BiSnSe₂ [P4/mmm, no. 123] | r²SCAN+rVV10 | calculated VBM–CBM gap 0.00 eV
TiSb₂S₅ [C2/m, no. 12] | r²SCAN+D4 | crystal density 3.82 g/cm³ | E_compound − E_competing phases 77 meV atom⁻¹ | density of states at the Fermi level 0.07 per eV per atom
BaY₂Au₂ZnSb₄ (110) [I-42d, no. 122] | r2SCAN | specific surface energy 0.60 J/m2
Ti₄Be₅Si₃ [Amm2, no. 38] | r2SCAN | formation enthalpy -0.49 eV per atom
Be4TeO7 [F-43m] | r2SCAN | magnetic moment 0.00 μB per atom
Al₈Ti₈Ta₅Nb₃O₄₈ [P1, no. 1] | r2SCAN | crystal density 5.69 g/cm³ | E_compound − E_competing phases 28 meV atom⁻¹ | cohesive energy Ec 6.82 eV per atom
CuTi₂O₅ [C2/c, no. 15] | r²SCAN+U | calculated VBM–CBM gap 1.97 eV
GdFeNi₄ (100) [Pmma, no. 51] | r2SCAN | specific surface energy 1.93 J/m2
Hf₃Bi [Pm-3n, no. 223] | Meep, on r²SCAN | image contrast of the mask's dense lines 93.8 % | mask's best-focus shift between two pitches 7.7 nm
WBSe3 [P-3m1] | r²SCAN+rVV10 with the gap of HSE06, with independent particles | maximum principal index of refraction at λ = 1550 nm 3.43
delafossite LuAgO₂, temperature: 300 | Boltzmann equation in r²SCAN | lattice thermal conductivity (κxx + κyy + κzz)/3 at 300 K (r2SCAN, BTE) 12.15 W m-1 K-1 | smallest principal value of the lattice thermal conductivity tensor at 300 K calculated with the r²SCAN functional 11.4 W m-1 K-1 | lattice thermal conductivity anisotropy ratio κ_max/κ_min at 300 K (BTE, r2SCAN) 1.18 | mean phonon Γ/ω at 300 K (r2SCAN BTE) 2.29 % | relative coherence contribution to the lattice thermal conductivity at 300 K (BTE, r2SCAN) 0.86 %
KBaYWO₆ [F-43m, no. 216] | HSE06 | calculated VBM–CBM gap 3.94 eV